Calculated properties

DyFeO3 in Pnma by r²SCANh => density 7.96 g/cm³, energy above competing phases -11 meV/atom; vs experiment: density = 7.816 g/cm³ (single crystal, X-ray density, X-ray diffraction)
thortveitite-type Mg2As2O7 in C2/m by hybrid DFT (HSE06) => calculated least direct gap 5.58 eV, density 3.96 g/cm³, energy above competing phases -4 meV/atom; vs experiment: density = 4.004 g/cm³ (thortveitite type, X-ray density)
LaBiO4 in C2/c by DFT (r2SCAN) => formation energy -2.16 eV per atom
Ba2La3Si3O12F in P63/m by DFT (r2SCAN) => magnetic moment 0.00 μB per atom
h-TiAl2(131) surface by DFT (r2SCAN) => work function 4.47 eV
Ti4FeNi in F-43m by DFT (r2SCAN) => largest atomic moment 2.16 μB, magnetisation 0.03 T, size of the spin polarisation at Fermi level 23 %, lead of parallel spins over the best other order 24 meV per magnetic atom
Pb3TiO5 in P21, Sn on Ti's site by the study of a defect (r²SCAN, against HSE06's band edges, with one trapped carrier's self-interaction removed) => defect's formation energy in mid-gap, under the growth that favours it 0.82 eV
AgTaWO6 in R3 by DFT (r2SCAN) => calculated band gap 2.13 eV
CaAl2Si2-type BaMg2As2 in P-3m1 by DD-r²SCANH with spin-orbit coupling => excess of the least direct gap over the band gap by DD-r2SCANH 0.55 eV
TiTe5 in Cmcm, scheme: MBD-FI, parts: layers by HSE06+TS (on r²SCAN+rVV10's structures) => exfoliation energy in HSE06+TS 19.1 meV/Å²
Ti5Co6Cu in P-3m1 by DFT (r2SCAN) => shear modulus 82 GPa, Young's modulus 211 GPa
Ti2Cu in I4/mmm, (001) surface, slab: large by RPBE => adsorption energy of H by RPBE -0.65 eV